Formula & Space group & System & Method & Result \\
\hline
tetragonal SrTaIr & #129 & - & PET-OMAD-S (machine-learned potential) & lowest optical phonon frequency at Γ (imaginary shown as negative) 82.47 cm^-1 \\
cubic NiCuTe & #216 & -3% (001) biaxial strain & GGA-PBEsol & lowest optical phonon frequency at Γ (imaginary shown as negative) 109.8 cm^-1 \\
La2LuSnN & P4/mmm & - & PET-OMAD-S (machine-learned potential) & lowest optical phonon frequency at Γ (imaginary shown as negative) 17.86 cm^-1 \\
trigonal CoAuAgIn$_{2}$ & #156 & - & MACE-MPA-0 (machine-learned potential) & lowest optical phonon frequency at Γ (imaginary shown as negative) 57.69 cm^-1 \\
monoclinic PbSn$_{2}$ZnS$_{4}$ & #8 & -3% (100) biaxial strain & r²SCAN & lowest optical phonon frequency at Γ (imaginary shown as negative) 46.55 cm^-1; direction-averaged optical dielectric constant 9.364; n$_{avg}$ (long-wavelength limit, mean over directions) 3.060 \\
tetragonal CaTl$_{2}$SnSe$_{4}$ & #121 & - & BEEF-vdW & lowest optical phonon frequency at Γ (imaginary shown as negative) 21.13 cm^-1 \\
tetragonal PtNi$_{2}$Co$_{3}$ & #123 & - & GGA-PBEsol & lowest optical phonon frequency at Γ (imaginary shown as negative) 91.75 cm^-1 \\
RuAl2 & I4/mmm & +0.75% uniaxial strain along [001] & AM05+SOC & lowest optical phonon frequency at Γ (imaginary shown as negative) 252.6 cm^-1 \\
rhombohedral NiSnO$_{3}$ & #148 & -0.75% strain applied along the [11-20] axis & PET-OMat-S (machine-learned potential) & lowest optical phonon frequency at Γ (imaginary shown as negative) 138.0 cm^-1 \\
Bi2Te3-type In$_{2}$Te$_{3}$ & - & +4.5% strain applied along the [11-20] axis & rVV10 & lowest optical phonon frequency at Γ (imaginary shown as negative) -29.24 cm^-1 \\
hexagonal CaAuAs & #186 & - & PET-OMAD-S (machine-learned potential) & lowest optical phonon frequency at Γ (imaginary shown as negative) 13.08 cm^-1 \\
VFe4AlPb2 & R-3m & - & PET-OMat-S (machine-learned potential) & lowest optical phonon frequency at Γ (imaginary shown as negative) 66.69 cm^-1 \\